Calculated properties

At the MACE-MPA-0 (machine-learned potential) level, RbCuCoTe₂ (I4̄m2, #119) shows an elastic tensor component C44 of 12.20 GPa, a ν_VRH of 0.254, a longitudinal sound velocity vl (polycrystalline) of 2.622 km s⁻¹, an isotropic aggregate VS of 1.505 km s⁻¹ and a Debye characteristic temperature from elastic data of 164.4 K. According to r²SCAN, Sr₂CuGa (R3m, #160) has a calculated E_gap of 0.00 eV. According to r2SCAN+rVV10, RhGe (Pnma) has an electronic density of states near the Fermi level (within about 0.2 eV) of 0.456 states/eV per atom. According to GGA-PBEsol, InLaS₂ (R3̄m, #166) has a V/N of 26.7 A^3/atom.